formula & space group & case & method & result \\
\hline
Pr2O2Se & P-3m1, trigonal & - & r2SCAN+SOC & net magnetic moment 0.79 μB per atom \\
MgZnGa2Al2O8 & Imm2 & -1% biaxial strain in the (001) plane & DFT (r2SCAN) & volume 9.8 Å³ per atom \\